Calculated properties

IrPtNi2GeSi3 (Pm, no. 6) (1 + 1 superlattice) was studied in DFT-r2SCAN, where its near-Fermi-level density of states (DOS, window half-width ≈ 0.4 eV) equals 0.244 states/eV per atom.